nickel monosilicide (space group Pmmn, No. 59), (110)-oriented surface; RPBE; adsorption energy of H by RPBE 0.32 eV; adsorption energy of OH by RPBE -0.27 eV; adsorption energy of H less that of OH by RPBE 0.59 eV
purple plague (gold dialuminide) (space group Fm3̄m, No. 225), (111)-oriented surface, slab: large; RPBE; adsorption energy of H by RPBE -0.187 eV; adsorption energy of CO by RPBE -0.62 eV; adsorption energy of H less that of CO by RPBE 0.43 eV
La2Zn17 (space group R-3m); RPBE; adsorption energy of H by RPBE -0.13 eV
Zr5Ge2Te2 (space group Cmce), (100) surface; RPBE; adsorption energy of H by RPBE -0.66 eV
Zr-Ga compound Zr₂Ga₃ (space group Fdd2, No. 43); RPBE (remark: −0.92 eV and −0.92 eV on other faces); adsorption energy of H by RPBE -0.47 eV
Tb-Mg compound Tb₂Mg (space group I4/mmm, No. 139), (001)-oriented surface; RPBE; adsorption energy of H by RPBE -0.63 eV; adsorption energy of S by RPBE -3.72 eV; adsorption energy of H less that of S by RPBE 3.08 eV
Zr6Ni7Al16 (space group Fm-3m), (111) surface, slab: large; RPBE; adsorption energy of H by RPBE -1.27 eV
strontium iridium oxide (Sr₂Ir₃O₈) (space group C2/m, No. 12), (100)-oriented surface, slab: large; RPBE; adsorption energy of H by RPBE -0.36 eV; adsorption energy of CH3 by RPBE 1.17 eV; adsorption energy of H less that of CH3 by RPBE -1.53 eV
Zr₈O₂N₃ (space group R3̄m, No. 166), (011̄2)-oriented surface; RPBE; adsorption energy of H by RPBE -0.68 eV; adsorption energy of O by RPBE -2.65 eV; adsorption energy of H less that of O by RPBE 1.97 eV
CuGeAs₂ (space group I4̄2d, No. 122); RPBE; adsorption energy of H by RPBE -0.051 eV; adsorption energy of CO by RPBE -0.51 eV; adsorption energy of H less that of CO by RPBE 0.46 eV
BaPd4P2 (space group P42/mnm), (101) surface; RPBE; adsorption energy of H by RPBE -0.26 eV
Gd3Ir2In4 (space group P-6), (10-10) surface; RPBE; adsorption energy of H by RPBE -0.51 eV; adsorption energy of CH3 by RPBE 0.70 eV; adsorption energy of H less that of CH3 by RPBE -1.22 eV
anti-rutile dititanium nitride, (110)-oriented surface; RPBE; adsorption energy of H by RPBE -1.092 eV
YZrSb (space group I4/mmm), (001) surface; RPBE; adsorption energy of H by RPBE -0.335 eV
silver iron tin selenide (Ag₂FeSnSe₄) (space group I4̄, No. 82), (100)-oriented surface, slab: large; RPBE; adsorption energy of H by RPBE -0.345 eV; adsorption energy of CO by RPBE -0.49 eV; adsorption energy of H less that of CO by RPBE 0.14 eV
Fe-Zn compound Fe₅Zn₄ (space group I4/mmm, No. 139), (301)-oriented surface, slab: large; RPBE; adsorption energy of H by RPBE -0.81 eV; adsorption energy of S by RPBE -1.91 eV; adsorption energy of H less that of S by RPBE 1.10 eV
Cr-Ga compound CrGa₂ (space group I4/mmm, No. 139), (001)-oriented surface, slab: large; RPBE; adsorption energy of H by RPBE 0.06 eV; adsorption energy of OH by RPBE -0.125 eV; adsorption energy of H less that of OH by RPBE 0.18 eV
ordered NiGe₀.₂₅Si₀.₇₅ (space group P2₁/m, No. 11), (012)-oriented surface; RPBE; adsorption energy of H by RPBE -0.47 eV
neodymium zinc germanide (Nd₂Zn₁₅Ge₂) (space group R3̄m, No. 166), (112̄0)-oriented surface; RPBE (remark: relaxed again to a volume 8% larger than its try's); adsorption energy of H by RPBE -0.18 eV; adsorption energy of S by RPBE -2.19 eV; adsorption energy of H less that of S by RPBE 2.01 eV
Heusler Fe₂CrAl, (110)-oriented surface; RPBE; adsorption energy of H by RPBE -0.66 eV; adsorption energy of CH3 by RPBE 0.45 eV; adsorption energy of H less that of CH3 by RPBE -1.11 eV
Ti2Be17 (space group R-3m), (0001) surface; RPBE; adsorption energy of H by RPBE -0.76 eV; adsorption energy of S by RPBE -3.03 eV; adsorption energy of H less that of S by RPBE 2.27 eV
VWAsP (space group Pmn21), (011) surface; RPBE; adsorption energy of H by RPBE -0.84 eV; adsorption energy of OH by RPBE -1.08 eV; adsorption energy of H less that of OH by RPBE 0.24 eV
La-Mn-Sn compound La₃Mn₄Sn₄ (space group Immm, No. 71), (011)-oriented surface; RPBE; adsorption energy of H by RPBE -0.26 eV; adsorption energy of OH by RPBE -1.31 eV; adsorption energy of H less that of OH by RPBE 1.04 eV
zirconium zinc antimonide (Zr₅ZnSb₃) (space group P6₃/mcm, No. 193), (101̄0)-oriented surface; RPBE; adsorption energy of H by RPBE -0.96 eV
Hf5Si3 (space group P63/mcm), (10-10) surface, slab: large; RPBE; adsorption energy of H by RPBE -1.07 eV
Dy-Ni-Cu compound Dy₃Ni₃Cu (space group Cmcm, No. 63), (021)-oriented surface; RPBE; adsorption energy of H by RPBE -0.56 eV; adsorption energy of S by RPBE -2.727 eV; adsorption energy of H less that of S by RPBE 2.17 eV
Cu-Au compound Cu₇Au₆ (space group R3̄m, No. 166), (0001)-oriented surface; RPBE; adsorption energy of H by RPBE -0.04 eV; adsorption energy of S by RPBE -0.33 eV; adsorption energy of H less that of S by RPBE 0.29 eV
Ni-Au-In compound NiAuIn (space group Imma, No. 74), (011)-oriented surface; RPBE; adsorption energy of H by RPBE -0.296 eV; adsorption energy of CO by RPBE -1.11 eV; adsorption energy of H less that of CO by RPBE 0.81 eV
platinum germanide (PtGe₄) (space group Ccce, No. 68), (010)-oriented surface; RPBE; adsorption energy of H by RPBE 0.09 eV
zirconium nickel silicide (ZrNi₂Si₂) (space group I4/mmm, No. 139), (103)-oriented surface; RPBE; adsorption energy of H by RPBE -0.02 eV; adsorption energy of N by RPBE -0.71 eV; adsorption energy of H less that of N by RPBE 0.69 eV
GdTl (space group P4/mmm), (110) surface; RPBE; adsorption energy of H by RPBE -0.27 eV; adsorption energy of OH by RPBE -1.37 eV; adsorption energy of H less that of OH by RPBE 1.09 eV
dysprosium zirconium antimonide (DyZrSb) (space group I4/mmm, No. 139), (001)-oriented surface; RPBE; adsorption energy of H by RPBE -0.28 eV; adsorption energy of S by RPBE -1.99 eV; adsorption energy of H less that of S by RPBE 1.71 eV